Calculated properties

SCAN gives BiSbScFeO6 (R3, rhombohedral) (remark: doubtful: it includes the strain energy of another functional's geometry) an energy of mixing from Bi2ScFeO6 and Sb2ScFeO6 in the R3 structure of 9.645 meV/atom.